Simulation summary

CdCuBi4S8 (C2/m, monoclinic) by BLYP (remark: doubtful: it includes the strain energy of another functional's geometry) -> formation energy referenced to the C2/m phases of CuBi2S4 and CdBi2S4 8.507 meV/atom